thallium silver selenide (TlAgSe2) in P-31m / BLYP / net magnetic moment μ 0.00 μB/atom
Mo3Sb7 (molybdenum antimonide) in Im-3m / r²SCAN+D3 / net magnetic moment μ 0.00 μB/atom
gamma′-Ni3Al in Pm-3m / vdW-DF-cx / net magnetic moment μ 0.18 μB/atom; vs measured: saturation moment per atom = 0.0575 μB (L12)
Co2B (dicobalt boride) in I4/mcm / HSEsol / net magnetic moment μ 0.96 μB/atom; vs measured: saturation moment per atom = 0.507 μB (printed per 3d atom)
ScCo2 intermetallic in Fd-3m / vdW-DF2 / net magnetic moment μ 0.57 μB/atom
CrF2 in P21/c / HSE06+D3 (remark: D3 may have made this false; in its own antiferromagnetic order) / net magnetic moment μ 0.00 μB/atom
CdI2-type vanadium(II) chloride / vdW-DF3-opt2 (remark: in its own antiferromagnetic order) / net magnetic moment μ 0.00 μB/atom
TmPt2 intermetallic in Fd-3m / RPBE (remark: 4f moments left out) / net magnetic moment μ 0.00 μB/atom
Pt in Fm-3m / OFR2 / net magnetic moment μ 0.00 μB/atom
CsCl-type RuGa / r²SCAN+D3 / net magnetic moment μ 0.00 μB/atom
barium cobalt fluoride (BaCoF4) in Cmc21 / r²SCAN0 (remark: in its own antiferromagnetic order) / net magnetic moment μ 0.00 μB/atom
fluorite terbium dioxide, explicit 4f valence electrons / PBE0 (remark: in its own antiferromagnetic order) / net magnetic moment μ 0.00 μB/atom
rocksalt europium sulfide / r²SCAN+rVV10 / net magnetic moment μ 3.50 μB/atom; vs measured: saturation moment per atom = 3.44 μB (rock-salt)
nickel orthosilicate spinel / HSE06 hybrid DFT (remark: in its own antiferromagnetic order) / net magnetic moment μ 0.00 μB/atom
olivine cobalt orthosilicate / r²SCAN+rVV10 (remark: in its own antiferromagnetic order) / net magnetic moment μ 0.00 μB/atom
BaMn2Sb2 in I4/mmm / RPBE (remark: in its own antiferromagnetic order) / net magnetic moment μ 0.00 μB/atom